Calculated properties

Formula	Symmetry	Case	Functional	Result
Ta7VC8	P-1	N substituting for C (site 4 of 4), 1 in 16	r2SCAN+SOC	density of states within about 0.4 eV of the Fermi level 0.324 states/eV per atom
Zr4SnSiGe2	Cm, No. 8	-	MS0	density of states within about 0.4 eV of the Fermi level 0.332 states/eV per atom
Y5Rh2Pt	Fmmm, No. 69	neutral rhodium-site vacancy, 32-atom supercell	HSE	density of states within about 0.4 eV of the Fermi level 0.694 states/eV per atom
WAs4	C2/c	-	GGA-PBEsol	density of states within about 0.4 eV of the Fermi level 0.305 states/eV per atom
PtPdSi	Pnma, No. 62	-	r²SCAN	density of states within about 0.4 eV of the Fermi level 0.178 states/eV per atom
Sc5Co2Au	Fmmm, No. 69	nickel at the gold position, substitution level 1/4	r²SCAN	density of states within about 0.4 eV of the Fermi level 0.947 states/eV per atom
MgPd4In3	I4/mmm, No. 139	neutral palladium antisite on the magnesium site, 32-atom supercell	r²SCAN	density of states within about 0.4 eV of the Fermi level 0.344 states/eV per atom
Ti2Co3Al	Cmmm, No. 65	-	OFR2	density of states within about 0.4 eV of the Fermi level 0.457 states/eV per atom; spin polarisation near the Fermi level 69.87 %; largest spin moment on one atom 0.927 μB
LaIrCoSi2	I-4m2, No. 119	-	r2SCAN-L	density of states within about 0.4 eV of the Fermi level 0.562 states/eV per atom
Sr2NiPt3Ge4	P-4m2	-	r²SCAN	density of states within about 0.4 eV of the Fermi level 0.508 states/eV per atom
Hf2Ti4In2C	I4/mmm, No. 139	-	r²SCAN	density of states within about 0.4 eV of the Fermi level 0.910 states/eV per atom
NbW3S2Se6	Imm2, No. 44	neutral selenium-site vacancy (site 3 of 3), 24-atom supercell	BEEF-vdW	density of states within about 0.4 eV of the Fermi level 0.409 states/eV per atom